DFT results

Task: estimate the optB86b-vdW result for Au3CsNa2P2 [#166].
Answer: mean atomic volume 24.5 Å³/atom

Q: What does r²SCAN+rVV10 give for Br2CsF [#129]?
A: The mean atomic volume is 32.2 Å³/atom.

Q: What does anisotropic Eliashberg theory in PBEsol give for Ag3Pt [#221]?
A: The anisotropic Eliashberg Tc is 0.0 K.

Task: estimate the DD-RSH-CAM with spin-orbit coupling result for double perovskite Ba2LuO6Sb.
Answer: theoretical energy by which the lowest direct gap exceeds the band gap with the DD-RSH-CAM functional 0.00 eV

Q: What does GGA-PBEsol give for CuScSn [#216]?
A: The phonon-limited resistivity along the most conductive direction at room temperature is 29.66 uOhm cm, the ratio of the largest to the smallest principal resistivity is 1.00, the resistivity due to phonon scattering at 77 K, calculated with Ziman's formula is 4.07 uOhm cm, the temperature coefficient of the phonon-limited resistivity at room temperature is 0.37 % per K, the Drude scattering time τ at room temperature is 55.4 fs and the PBEsol plasma energy is 1.73 eV.

Q: What does r²SCAN+rVV10 give for Be2ISb [#122] (remark: without LO-TO splitting)?
A: The highest-frequency Γ mode without LO–TO splitting is 590 1/cm.

Experiment gives BaO4W (tetragonal, I41/a) a density of 6.4 g/cm³.
Task: estimate the r²SCAN result for BaO4W [#141].
Answer: density 5.52 g/cm3, energy relative to competing phases 42 meV atom⁻¹ and atomization energy per atom 6.39 eV per atom

Measurements on Re2Y (P63/mmc) find a formation enthalpy of -32.45 kcal/mol, or -0.4691 eV/atom (298 K).
Q: What does r²SCAN give for Re2Y [#227]?
A: The formation enthalpy is -0.20 eV per atom.

Task: estimate the rev-vdW-DF2 result for Sr2Bi2IBr [P4mm].
Answer: density 6.57 g/cm3, energy relative to competing phases 10 meV atom⁻¹ and electronic density of states at the Fermi level N(EF) 0.19 per eV per atom

Q: What does r²SCAN give for HfSbTc2 [#225]?
A: The density is 12.28 g/cm3, the atomization energy per atom is 5.72 eV per atom and the electronic density of states at the Fermi level N(EF) is 0.58 per eV per atom.

Q: What does r²SCAN give for DyRh2Sn [#225]?
A: The mean atomic volume is 18.0 Å³/atom.

Q: What does r²SCAN give for B6Fe2Th [#71]?
A: The density is 8.09 g/cm3, the energy relative to competing phases is 74 meV atom⁻¹, the atomization energy per atom is 6.27 eV per atom and the electronic density of states at the Fermi level N(EF) is 0.23 per eV per atom.